DFT results

HSE06 gives Ti2WAl9 [Fmmm] a formation energy of -0.38 eV/atom. r²SCAN+D3(BJ) predicts that a two-dimensional (2D) nanosheet of ZrTiTe4 [C2/m] (1 layer) has a formation energy of -0.83 eV/atom.